MACE-MPA-0 (machine-learned potential) gives C3Si5 (Amm2) a volume of 12.6 Å³ per atom.